First-principles data

Q: What does PBEsol+D3(BJ) give for KNaCdSnS<sub>4</sub> in #5 (remark: doubtful: it includes the strain energy of another functional's geometry)?
A: The relative energy taking the I-4 atomic ordering with 100% unlike-species pairs as zero is 43.02 meV per atom.

Q: What does AM05 give for K2InGaTe4 in C2 (remark: doubtful: it includes the strain energy of another functional's geometry)?
A: The relative energy taking the I-4 atomic ordering with 100% unlike-species pairs as zero is -4.784 meV per atom.

Task: estimate the DFT-PBEsol result for CaAgAsS<sub>4</sub> in #82 (ordered I-4 structure with 78% unlike-atom pairs) (remark: doubtful: the cells may differ in a second way, such as a distortion that only some of them made, so their differences needn't come from the stated change).
Answer: relative energy taking the I-4 atomic ordering with 100% unlike-species pairs as zero -14.07 meV per atom

Task: estimate the B1WC result for CsRbOsO<sub>4</sub> in #5 (remark: doubtful: it includes the strain energy of another functional's geometry).
Answer: relative energy taking the I-4 atomic ordering with 100% unlike-species pairs as zero -0.218 meV per atom

Task: estimate the HSE12s result for KGaSiS4 in I-4 (I-4 order with 33% unlike pairs) (remark: doubtful: it includes the strain energy of another functional's geometry).
Answer: relative energy taking the I-4 atomic ordering with 100% unlike-species pairs as zero 61.86 meV per atom

Task: estimate the DFT-HSE06 result for KGaGeO<sub>4</sub> in #82 (ordered I-4 structure with 33% unlike-atom pairs) (remark: doubtful: it includes the strain energy of another functional's geometry).
Answer: relative energy taking the I-4 atomic ordering with 100% unlike-species pairs as zero 69.15 meV per atom

Task: estimate the DFT-PBEsol result for AgAlGeO4 in C2.
Answer: relative energy taking the I-4 atomic ordering with 100% unlike-species pairs as zero 18.23 meV per atom